Simulation summary

formula & method & remark & diffusion barrier of the Mg_CuV_Cu pair along [001] [eV] & diffusion barrier of the Mg_CuV_Cu pair along [13̄0] [eV] & Em^[13̄0] (Mg interstitial/interstitialcy) [eV] \\
\hline
Mg migration along the Σ5 (310)[001] symmetric tilt grain boundary in fcc Cu & DFT (PBEsol) & the same calculation in r2SCAN missed its lab check & 1.42 & 1.48 & 1.53 \\